SnPbZr<sub>2</sub>O<sub>6</sub> (Pmm2) (uniaxial strain ∥ [010]: +1.5%) was studied in DFT (PBE), where its directionally averaged hole effective mass (harmonic mean) equals 0.602 mₑ, its E<sub>strained</sub> − E<sub>unstrained</sub> equals 1.385 meV atom⁻¹ and its uniaxial stress σ (positive in tension) equals 2.078 GPa.
Within PET-OMat-S (machine-learned potential), LiNbS<sub>3</sub> (R-3) (uniaxial strain ∥ [1-100]: -0.75%) is found to have an E<sub>strained</sub> − E<sub>unstrained</sub> of 0.196 meV atom⁻¹ and a uniaxial stress σ (positive in tension) of -0.451 GPa.
BaPbZr<sub>2</sub>O<sub>6</sub> (Pmm2) (biaxial ε<sub>∥</sub> = +3%, (100) plane) was studied in MACE-MPA-0 (machine-learned potential), where its E<sub>strained</sub> − E<sub>unstrained</sub> equals 18.26 meV atom⁻¹ and its mean biaxial stress (tension positive) equals 5.590 GPa.
hcp Ir (P6<sub>3</sub>/mmc) (pressure: 20 GPa) was studied in DFT (PBEsol) (remark: without LO-TO splitting), where its maximum zone-center phonon frequency (no LO-TO splitting) equals 238 cm^-1.
Ba<sub>3</sub>Ti<sub>2</sub>PbO<sub>9</sub> (Amm2) was studied in SevenNet-l3i5 (machine-learned potential), where its formation enthalpy equals -2.60 eV/atom.
GaAl (R-3m) (-3% biaxial strain in the (10-10) plane) was studied in DFT (PBEsol), where its density of states within about 0.2 eV of the Fermi energy equals 0.373 states/eV per atom and its mean biaxial stress (tension positive) equals -2.029 GPa.
Within PBE+U, Fe<sub>5</sub>B<sub>3</sub>O<sub>9</sub>F (Cm) is found to have a volume of 10.7 A^3/atom.
Within DFT (PBE), Ni<sub>3</sub>Ag<sub>3</sub>Al<sub>2</sub> (Pmm2) (biaxial ε<sub>∥</sub> = +1%, (001) plane) is found to have a distance from nickel to the furthest atom in its first coordination sphere of 2.991 angstrom and a strain component in the direction normal to (001) of -1.173 %.